Q: What does DFT (r2SCAN) give for La2InN (lanthanum indium nitride) (Cmcm)?
A: The resistivity–mean free path product along the worst axis is 52.6 ×10⁻¹⁶ Ω m².

Task: estimate the DFT (r2SCAN) result for intermetallic SrSn3 (P4mm).
Answer: D(E_F) with spin-orbit interaction 0.23 per eV per atom

Task: estimate the hybrid DFT (HSE06) result for Cs5BiO (cesium bismuth oxide) (Immm).
Answer: calculated VBM–CBM gap 0.68 eV

Q: What does r²SCAN+rVV10 give for alpha-MoO3 (Pnma)?
A: The electric field gradient V_zz at Mo is 5.86 ×10²¹ V/m², the asymmetry parameter of the electric field gradient at Mo is 0.45, the magnitude of C_Q(Mo) is 3.12 MHz and the highest NQR transition frequency for Mo is 0.901 MHz.

Task: estimate the DFT (r2SCAN) result for YIr2P2 (yttrium iridium phosphide) (P4/nmm).
Answer: elastic constant C11 262 GPa, elastic constant C12 181 GPa, elastic constant C13 151 GPa, elastic constant C33 332 GPa, elastic constant C44 78.5 GPa and elastic constant C66 99.8 GPa

Q: What does DFT (r2SCAN) give for SrAcOsO6 (strontium actinium osmium oxide) (P-31c)?
A: The V/N is 15.5 Å³ per atom.

Task: estimate the DFT (r2SCAN) result for intermetallic ScMgNi (Cmcm).
Answer: calculated VBM–CBM gap 0.00 eV

Task: estimate the r²SCAN+rVV10 result for Ba1 O1 Te1 Zn1 (P63mc).
Answer: bulk modulus B_0 51 GPa

Q: What does r²SCAN+rVV10 give for As5 Ca12 N2 (C2/m)?
A: The ΔE_f is -1.16 eV per atom.

Q: What does DFT (r2SCAN) give for Bi2MgO5 (Cmcm)?
A: The resistivity–mean free path product along the worst axis is 312 ×10⁻¹⁶ Ω m².

Q: What does r²SCAN+rVV10 give for Cs4 Po1 S1 (P4/mmm)?
A: The V/N is 51.9 Å³ per atom.

Task: estimate the DFT (r2SCAN) result for Li8PuS6 (R-3).
Answer: hull distance 6 meV atom⁻¹, cohesive energy of the solid 3.81 eV per atom, ρ_calc 3.16 g/cc and energy of formation including the spin-orbit interaction -1.577 eV per atom